{"compound": "CuAl", "space_group": "C2/m", "system": "(001) surface, outer planes as cut: Cu/Cu/Al/Al at depths of 0.0/0.1/1.3/1.5 Å, axes: 12.1 × 4.1 × 6.9 Å", "method": "r2SCAN+rVV10//rev-vdW-DF2", "remark": "not checked against measurements", "surface formation energy (at mid-range chemical potentials) [J m⁻²]": 1.99}
{"compound": "free-standing ZrO₂ slab (parent phase: polar orthorhombic Pca21, orientation: (101), cation layers: 4)", "system": "polar direction c, 37 Å² surface cell with 1 F⁻ attached to the positive face and 1 O exchanged for F on the negative face", "method": "r2SCAN+rVV10", "remark": "not checked against measurements", "surface formation energy (mean of both faces, relative to the crystal and free HF and H2O at 0 K) [J m⁻²]": 1.22, "energy with respect to the bulk monoclinic (P21/c) phase and isolated HF and H₂O molecules at 0 K [meV per cation]": 738.6, "relative energy of the parent bulk polymorph, referenced to bulk monoclinic P21/c [meV per cation]": 34.8, "energy change ΔE on adding charges to the faces of the bare film by uptake of HF and loss of H₂O (per pair, negative when favoured) [eV]": -3.484, "difference in vacuum energy level, positively poled face minus negatively poled face [eV]": -0.69, "ionization energy shift with respect to the bare film (referenced to the bulk band edge, average of both faces) [eV]": 1.17}
{"compound": "AlIr", "space_group": "No. 221", "system": "(211) face", "method": "optB88-vdW//rev-vdW-DF2", "remark": "not checked against measurements", "surface formation energy [J m⁻²]": 2.16}
{"compound": "brookite TiO₂(100) (Pbca, free-standing slab, 6 cation layers)", "system": "reference cell for hkl: 9.2 × 5.4 × 5.1 Å, adsorbate loading per face: 4 H₂O per 28 Å²", "method": "PBEsol on r2SCAN+rVV10 geometries", "remark": "the same calculation in r2SCAN+rVV10 missed its lab check", "surface formation energy (mean of both faces, relative to the crystal and free H2O at 0 K) [J m⁻²]": -1.12, "ΔE per adsorbed H₂O with respect to the clean film (negative when adsorption is favored) [eV]": -0.924}
{"compound": "free-standing Hf₀.₅Zr₀.₅O₂ slab (parent phase: polar orthorhombic Pca21, orientation: (110), cation layers: 8)", "system": "polar axis: c, cation order: alternating Hf/Zr planes, biaxial strain: -3%, adsorbates: none", "method": "r2SCAN+rVV10", "remark": "not checked against measurements; it may have no barrier to the lower form; only metastable", "surface formation energy (mean of both faces, relative to the equally strained crystal) [J m⁻²]": 2.15, "formation energy from unstrained monoclinic (P21/c) bulk [meV per cation]": 708.5, "E − E_min (E_min: lowest energy found for this film) [meV per cation]": 39, "magnitude of the vacuum-level step across the film [eV]": 0.01}
{"compound": "Rh", "space_group": "No. 225", "system": "(301) face, stepped surface with (100) terraces, unreconstructed", "method": "LDA on rescaled PBEsol geometries", "remark": "not checked against measurements", "surface formation energy [J m⁻²]": 3.26}
{"compound": "TiN", "space_group": "No. 225", "system": "(112) face, unreconstructed, vicinal to N-terminated (111), second most stable step-edge termination (PBEsol, mid-range chemical potentials), lowest-coordinated atom 3-fold Ti, deficit of 1.3 N atoms per period relative to bulk plus terraces", "method": "RPBE on rescaled PBEsol geometries", "remark": "not checked against measurements; a single point with large forces left, so relaxing it would change the energy", "surface formation energy (chemical potentials midway between the pure elements' limits) [J m⁻²]": 2.44}
{"compound": "a free-standing (010) film of 6 cation layers cut from monoclinic (P21/c) HfO2", "system": "with 4 H2O taken up on each face per 26 Å² cell", "method": "LDA on r2SCAN+rVV10 geometries", "remark": "the same calculation in r2SCAN+rVV10 missed its lab check", "surface formation energy (mean of both faces, relative to the crystal and free H2O at 0 K) [J m⁻²]": -1.79, "ΔE per adsorbed H₂O with respect to the clean film (negative when adsorption is favored) [eV]": -1.449}